compound; space group; case; theory; remark; result
Ag2InAlSe4; I-4; -; a thermal average over PBEsol's bands (fitted to HSE06's); -; electron conductivity mass m*_c from the HSE06 band structure 0.153 m_e
TcMnDy₂O₆; P2₁/c; double counting: following, kelvin: 600; PBEsol+DMFT at 600 K; 4f levels left out; spectral weight on magnetic ions normalised to the total at the poorer edge of the DMFT energy gap, assigned 0 if there is no gap or a broad band sets it 64 %
Gd2HgO4; P-3m1; -; DFT (r2SCAN); -; "maximum on-site magnetic moment 6.84 Bohr magnetons; saturation magnetization 0.00 T; energy of the lowest non-ferromagnetic order relative to the ferromagnetic state -3 meV per magnetic atom"
GaPtY; Pnma; -; Eliashberg theory (on r2SCAN's linear response, with PBEsol's spin-orbit correction); -; "Sommerfeld coefficient γ (r2SCAN, SOC-corrected where applicable) 5.29 mJ/(mol K²); r2SCAN superconducting critical temperature from the anisotropic Eliashberg equations with any spin–orbit coupling (SOC) correction applied 0.6 K; λ_ep (r2SCAN, with any SOC correction) 0.48; r2SCAN-based isotropic Migdal–Eliashberg critical temperature corrected for spin-orbit interaction where applicable 0.6 K; clean-limit London penetration depth (r2SCAN, with any spin-orbit correction) 65 nm; ξ_0 (clean limit, r2SCAN + any SOC correction) 672 nm"
GaNiKF₆; P312; -; r2SCAN+U; -; formation enthalpy -2.79 eV per atom
Sn₃AuPd₅; P6₃/mcm; -; r2SCAN, with independent particles; -; "365 nm k value of the film 1.94; 365 nm refractive index (RI) of the film 2.16"
SnSiTe₂; Pm; -; r2SCAN+rVV10; -; lattice thermal conductivity along the most conductive direction at 300 K (BTE, r2SCAN) 2.99 W/mK
AlGa₂As₃; I4̄m2; -; r2SCAN+rVV10; -; bulk modulus K 76 GPa
Hf7TiO16; P1; -; hybrid DFT (HSE06); -; theoretical fundamental gap including spin–orbit effects 4.74 eV
ZnSc2O4; Fd-3m; -; r2SCAN+rVV10; -; "largest longitudinal-mode acousto-optic figure of merit 0.46 10⁻¹⁵ s³/kg; max. Brillouin FOM (n⁷p²/ρv) 42.2 10⁻⁹ m² s/kg; pressure dependence of the mean index of refraction d⟨n⟩/dP 0.14 10⁻³ per GPa; maximum stress-optic coefficient 4.60 per TPa"
CuPt-ordered AlGaAs₂; R3m; -; hybrid DFT (HSE06); -; lattice thermal conductivity (LTC) along the highest-LTC direction, HSE06-BTE, 300 K 46.49 W/mK
Mg2Pd3Au; P4/mmm; (110) surface; DFT (r2SCAN); -; surface energy σ 1.15 J m-2